| compound | symmetry | case | theory | remark | result |
|---|---|---|---|---|---|
| TiC | Fm-3m | dissolved Mn, rich limits set by the pure elements or spontaneous vacancies, ignoring other compounds | PBEsol on r2SCAN geometries | not checked against measurements | equilibrium activation energy of diffusion as an interstitial, from its most stable site (Ti-rich) 5.22 eV; equilibrium activation energy of diffusion as an interstitial, from its most stable site (C-rich) 5.89 eV |
| Ta₂C | P3̄m1 | Ag impurity, rich limits from the elemental reference phases or the onset of spontaneous vacancy formation, neglecting secondary compound phases | r²SCAN | not checked against measurements; a lower, disordered structure isn't counted; this route is in doubt | equilibrium activation energy of diffusion as an interstitial, from its most stable site (Ta-rich) 7.18 eV; equilibrium activation energy of diffusion as an interstitial, from its most stable site (C-rich) 8.28 eV |
| TiB₂ | P6/mmm | Mo impurity, rich limits from the elemental reference phases or the onset of spontaneous vacancy formation, neglecting secondary compound phases | optB86b-vdW on r2SCAN geometries | not checked against measurements; may not be converged with the cell's size; this route is in doubt | equilibrium activation energy of diffusion as an interstitial, from its most stable site (Ti-rich) 11.45 eV; equilibrium activation energy of diffusion as an interstitial, from its most stable site (B-rich) 14.74 eV |
| Ta₄N₅ | I4/m | Cu impurity, rich limits from the elemental reference phases or the onset of spontaneous vacancy formation, neglecting secondary compound phases | r²SCAN | not checked against measurements; this route is in doubt | equilibrium activation energy of diffusion as an interstitial, from its most stable site (Ta-rich) 5.09 eV; equilibrium activation energy of diffusion as an interstitial, from its most stable site (N-rich) 5.35 eV |
| CoSi2 | Fm-3m | dissolved Cu, rich limits set by the pure elements or spontaneous vacancies, ignoring other compounds | r²SCAN | not checked against measurements; a lower, disordered structure isn't counted; this route is in doubt | equilibrium activation energy of diffusion as an interstitial, from its most stable site (Co-rich) 3.01 eV; equilibrium activation energy of diffusion as an interstitial, from its most stable site (Si-rich) 3.76 eV |
| Ti | P63/mmc | dissolved Co | PBEsol on r2SCAN geometries | the same calculation in r2SCAN missed its lab check; this route is in doubt | equilibrium activation energy of diffusion as an interstitial, from its most stable site 0.77 eV |
| Nb | Im3̄m | Si impurity | optB86b-vdW on r2SCAN geometries | the same calculation in r2SCAN missed its lab check | equilibrium activation energy of diffusion as an interstitial, from its most stable site 3.04 eV |
| NiSi | Pnma | Pt impurity, rich limits from the elemental reference phases or the onset of spontaneous vacancy formation, neglecting secondary compound phases | PBEsol on r2SCAN geometries | not checked against measurements | equilibrium activation energy of diffusion as an interstitial, from its most stable site (Ni-rich) 3.51 eV; equilibrium activation energy of diffusion as an interstitial, from its most stable site (Si-rich) 4.69 eV |
| TaC | Fm3̄m | Ru impurity, rich limits from the elemental reference phases or the onset of spontaneous vacancy formation, neglecting secondary compound phases | optB86b-vdW on r2SCAN geometries | not checked against measurements | equilibrium activation energy of diffusion as an interstitial, from its most stable site (Ta-rich) 7.63 eV; equilibrium activation energy of diffusion as an interstitial, from its most stable site (C-rich) 8.23 eV |
| HfN | Fm3̄m | W impurity, rich limits from the elemental reference phases or the onset of spontaneous vacancy formation, neglecting secondary compound phases | RPBE on r2SCAN geometries | not checked against measurements | equilibrium activation energy of diffusion as an interstitial, from its most stable site (Hf-rich) 9.55 eV; equilibrium activation energy of diffusion as an interstitial, from its most stable site (N-rich) 10.32 eV |
| MoSi₂ | I4/mmm | Sn impurity, rich limits from the elemental reference phases or the onset of spontaneous vacancy formation, neglecting secondary compound phases | r²SCAN | not checked against measurements; may not be converged with the cell's size; a lower, disordered structure isn't counted; this route is in doubt | equilibrium activation energy of diffusion as an interstitial, from its most stable site (Mo-rich) 8.56 eV; equilibrium activation energy of diffusion as an interstitial, from its most stable site (Si-rich) 7.86 eV |
| ZrB₂ | P6/mmm | Ru impurity, rich limits from the elemental reference phases or the onset of spontaneous vacancy formation, neglecting secondary compound phases | optB86b-vdW on r2SCAN geometries | not checked against measurements; may not be converged with the cell's size; this route is in doubt | equilibrium activation energy of diffusion as an interstitial, from its most stable site (Zr-rich) 6.89 eV; equilibrium activation energy of diffusion as an interstitial, from its most stable site (B-rich) 9.76 eV |
| TaSi₂ | P6₂22 | Mo impurity, rich limits from the elemental reference phases or the onset of spontaneous vacancy formation, neglecting secondary compound phases | RPBE on r2SCAN geometries | not checked against measurements | equilibrium activation energy of diffusion as an interstitial, from its most stable site (Ta-rich) 5.67 eV; equilibrium activation energy of diffusion as an interstitial, from its most stable site (Si-rich) 7.01 eV |
| ZrN | Fm3̄m | Ta impurity, rich limits from the elemental reference phases or the onset of spontaneous vacancy formation, neglecting secondary compound phases | r²SCAN | not checked against measurements | equilibrium activation energy of diffusion as an interstitial, from its most stable site (Zr-rich) 10.50 eV; equilibrium activation energy of diffusion as an interstitial, from its most stable site (N-rich) 12.72 eV |
| Ta₂N | P3̄1m | Sn impurity, rich limits from the elemental reference phases or the onset of spontaneous vacancy formation, neglecting secondary compound phases | r²SCAN | not checked against measurements | equilibrium activation energy of diffusion as an interstitial, from its most stable site (Ta-rich) 6.97 eV; equilibrium activation energy of diffusion as an interstitial, from its most stable site (N-rich) 8.52 eV |
| TiSi2 | Fddd | dissolved Ni, rich limits set by the pure elements or spontaneous vacancies, ignoring other compounds | PBEsol on r2SCAN geometries | not checked against measurements | equilibrium activation energy of diffusion as an interstitial, from its most stable site (Ti-rich) 2.13 eV; equilibrium activation energy of diffusion as an interstitial, from its most stable site (Si-rich) 2.39 eV |
| Ti₂N | P4₂/mnm | Mn impurity, rich limits from the elemental reference phases or the onset of spontaneous vacancy formation, neglecting secondary compound phases | PBEsol on r2SCAN geometries | not checked against measurements | equilibrium activation energy of diffusion as an interstitial, from its most stable site (Ti-rich) 2.13 eV; equilibrium activation energy of diffusion as an interstitial, from its most stable site (N-rich) 4.34 eV |
| V2N | P-31m | dissolved Co, rich limits set by the pure elements or spontaneous vacancies, ignoring other compounds | RPBE on r2SCAN geometries | not checked against measurements | equilibrium activation energy of diffusion as an interstitial, from its most stable site (V-rich) 3.12 eV; equilibrium activation energy of diffusion as an interstitial, from its most stable site (N-rich) 4.39 eV |
| Ti₅Si₃ | P6₃/mcm | W impurity, rich limits from the elemental reference phases or the onset of spontaneous vacancy formation, neglecting secondary compound phases | PBEsol on r2SCAN geometries | not checked against measurements | equilibrium activation energy of diffusion as an interstitial, from its most stable site (Ti-rich) 3.20 eV; equilibrium activation energy of diffusion as an interstitial, from its most stable site (Si-rich) 4.55 eV |
| Ta | Im3̄m | Co impurity | optB86b-vdW on r2SCAN geometries | the same calculation in r2SCAN missed its lab check | equilibrium activation energy of diffusion as an interstitial, from its most stable site 2.53 eV |
| VN | P-6m2 | dissolved Cu, rich limits set by the pure elements or spontaneous vacancies, ignoring other compounds | RPBE on r2SCAN geometries | not checked against measurements | equilibrium activation energy of diffusion as an interstitial, from its most stable site (V-rich) 6.81 eV; equilibrium activation energy of diffusion as an interstitial, from its most stable site (N-rich) 8.75 eV |
| Ta₄N₃ | I4/mmm | Mo impurity, ordered alloy, X-rich limits defined by the elements or vacancy instability, phase diagram restricted to this compound and its elements | PBEsol on r2SCAN geometries | not checked against measurements; this route is in doubt | equilibrium activation energy of diffusion as an interstitial, from its most stable site (Ta-rich) 10.16 eV; equilibrium activation energy of diffusion as an interstitial, from its most stable site (N-rich) 11.16 eV |
| TiN | Fm3̄m | Mn impurity, rich limits from the elemental reference phases or the onset of spontaneous vacancy formation, neglecting secondary compound phases | RPBE on r2SCAN geometries | not checked against measurements | equilibrium activation energy of diffusion as an interstitial, from its most stable site (Ti-rich) 5.12 eV; equilibrium activation energy of diffusion as an interstitial, from its most stable site (N-rich) 6.88 eV |
| Hf | P6₃/mmc | Ru impurity | optB86b-vdW on r2SCAN geometries | the same calculation in r2SCAN missed its lab check; this route is in doubt | equilibrium activation energy of diffusion as an interstitial, from its most stable site 1.80 eV |